DFT results

Compound	Symmetry	Method	Magnetic moment [μB/atom]
Cs3NaS	Pm-3m, #221	PBE	0.00